Simulation summary

CoSn2 [I4/mcm], Sb substituting for Sn, 1 in 16 by DFT-r2SCAN -> density of states within about 0.4 eV of the Fermi energy 0.490 states/eV per atom
TlCdCrCl6 [P312], (11-20) surface, 6.5 Å film by HSE12 -> EA 4.79 eV
MgHfBi [P4/nmm], (100) surface, 8.7 Å film by DFT-r2SCAN -> average nearest-neighbor distance ⟨dNN⟩ 3.001 Å, slab thickness between the outermost nuclei 7.065 Å, shortest interatomic contact 2.950 Å
tetragonal PbVO3, N_O (1-fold site), 16.7% N substitution by DFT-r2SCAN (remark: doubtful) -> cell length c 4.674 Å, mean dopant–nearest-neighbour distance 1.630 Å
rhombohedral KTlCl2 [R3m, #160] by DFT-HSE06 -> calculated largest eigenvalue gap in the neighborhood of the Fermi level 4.825 eV, calculated HOMO-LUMO gap 4.825 eV
monoclinic Al4Zr2C5 [C2/m, #12], In_Al (site 1 of 2), 1 in every 12 substituted by DFT-PBEsol (remark: doubtful: it relaxed to a cell whose proportions differ from the given one's by over 8%) -> density of states within about 0.4 eV of the Fermi energy 0.171 states/eV per atom
4H-NbSe2 [P-6m2], Hf substituting for Nb (site 3 of 3), 1 in 12 by HSE06+D3(BJ) (remark: doubtful: it includes the strain energy of another functional's geometry) -> ΔE_sub -0.67 eV
rhombohedral KLaS2 [R-3m, #166] by mBEEF -> calculated lowest direct bandgap 3.585 eV
Rh3Ni2CuAl6 [C2/m] by DFT-r2SCAN -> formation energy per atom -0.82 eV per atom
cubic CaZrF6 [Fm-3m] by OFR2 -> calculated band gap 7.07 eV
hexagonal HfPtAl [P-62m, #189], (10-10) slab, 12.3 Å thin film by DFT-HSE06 -> density of states within about 0.2 eV of the Fermi energy 0.386 states/eV per atom
tetragonal NbRu5NiAl5 [I-4m2, #119], Va_Al^{×} (site 3 of 3), cell size N_atoms = 24 by DFT-r2SCAN -> average nearest-neighbor outward relaxation at the defect site -0.042 Å, greatest distance moved by any host atom 0.086 Å